{"compound": "bare TiN(100)", "system": "surface N atom (bonded to 5 Ti, and to Zr of the adsorbate; 0.2 Å above the adsorbate-free surface's top heavy atom) beside intact adsorbed ZrCp(NMe2)3, coverage 0.86 per nm²", "method": "r2SCAN+rVV10", "min. N-Ti bond distance [Å]": 2.14, "N-Ti bond length (max) [Å]": 2.24, "N–Zr bond length to the adsorbate [Å]": 2.39}